DFT results

GGA-PBE predicts that the (100) surface of MnAs (space group Pnma) (5.4 Å film) has an E$_{vac}$ − E$_F$ of 4.62 eV.
GGA-PBE predicts that Cd$_3$SSe$_2$ (space group Cmc2$_1$) has an effective mass of electrons of 0.07 m_0.
GGA-PBEsol gives an intermetallic RuCuAl$_4$(100) slab (space group I422) (8.9 Å thick film) a ⟨d$_{NN}$⟩ of 2.506 angstrom, a slab thickness d between the centres of the outermost atoms of 7.393 angstrom and a shortest interatomic distance of 2.482 angstrom.
SevenNet-l3i5 (machine-learned potential) gives a neutral Se-on-S antisite (site 1 of 3) in CdBe4S3Se2 (space group R3m) (40-atom cell, from the pure elements) a ΔE$_f$ of 0.41 eV.
vdW-DF-C09 gives Cu$_2$OSe (space group P$\bar{4}$m2) (biaxially strained by -1.6% in the ordered crystal's own (001) plane) a density of states within about 0.4 eV of the Fermi energy of 0.409 states/eV per atom.
HSE06@PBE gives a freestanding sheet of monoclinic InSe (1L nanosheet) a VBM depth below vacuum of 5.83 eV.
DFT-LDA predicts that a freestanding sheet of platinum telluride (PtTe) (space group R$\bar{3}$m) (1L nanosheet) has an E$_{vac}$ − E$_F$ of 4.78 eV.
PET-OMAD-S (machine-learned potential) predicts that AlAsGaSb (space group I2$_1$2$_1$2$_1$) has a volume per atom of 25.6 Å³/atom.
PET-OMat-S (machine-learned potential) gives a neutral Ga monovacancy (4-fold site) in AlAsGaN (space group P3m1) (supercell size: 32 atoms, reference: pure elements) a ΔE$_f$ of 0.35 eV.
DFT-LDA gives a (110) film of LiAg2Ge (about 9 Å thick) a density of states within about 0.2 eV of the Fermi energy of 0.337 states/eV per atom.
GGA-PBEsol predicts that an As$_4$In$_5$P(100) slab (space group I$\bar{4}$m2) (4.3 Å thick film) has an electron affinity χ of 3.65 eV.
GGA-PBEsol gives neutral interstitial C in cesium strontium gallium hydride (CsSrGa$_4$H$_4$) (space group P2/m) (40 atoms/cell) a density of states within about 0.4 eV of the Fermi energy of 0.130 states/eV per atom.
GGA-PBEsol gives delta′-NTi$_2$ (space group I4$_1$/amd) a density of states within about 0.2 eV of the Fermi energy of 0.414 states/eV per atom.
GGA-PBE predicts that an intermetallic MnCo$_2$Au(110) slab (space group Pmm2) (4.3 Å thick film) has a specific surface energy of 1.45 J m-2.
GFN1-xTB (tight binding) predicts that CGe$_3$Si$_4$ (space group P$\bar{4}$3m) has a B$_0$ of 100 GPa.
r²SCAN+D3(BJ) predicts that the (110) facet of hafnium tantalum molybdenum carbide (HfTa$_2$Mo$_2$C$_5$) (space group C2/m) (11.9 Å thick film) has a density of states within about 0.2 eV of the Fermi energy of 0.330 states/eV per atom.